Within DD-r2SCAN, the (Ti_Hf–N_i) defect complex in monoclinic HfO2 (total magnetization (μB): 0 for q = +1, 1 for q = 0, metastable minimum for q = +1) (remark: a lower electronic state was found; one charge is never the lowest (negative U); such values missed their lab check) is found to have a relaxation energy in charge state +1, from the equilibrium geometry of charge state 0 of 1.30 eV, a S_HR in charge state +1, from the geometry of charge state 0 of 30, an effective phonon frequency ħΩ for charge state +1 in the +1/0 configuration coordinate diagram of 38 meV, a relaxation energy in charge state 0, from the equilibrium geometry of charge state +1 of 1.34 eV, a S_HR in charge state 0, from the geometry of charge state +1 of 33 and an effective phonon frequency ħΩ for charge state 0 in the +1/0 configuration coordinate diagram of 36 meV.